rhombohedral yttrium cobalt iodide Y7CoI12 [R-3], neutral Y vacancy defect (6-fold site), 40-atom simulation cell by r²SCAN → average nearest-neighbor outward relaxation at the defect site 0.146 angstrom, largest displacement magnitude among host-lattice atoms 0.200 angstrom
NpSe [Fm-3m], (001) surface, 11.4 Å film by MACE-MPA-0 (machine-learned potential) → surface formation energy 0.70 J m-2
Y8As3PS3 [R-3m], neutral P-on-S antisite, 30-atom cell, from the pure elements by HSE (remark: doubtful: it includes the strain energy of another functional's geometry) → energy of formation 0.66 eV
Co3Zn2Ge2, (0001) film, about 13 Å thick (on the ordered crystal's own axes), with Ag for the outermost Zn by vdW-DF2 → WF 4.45 eV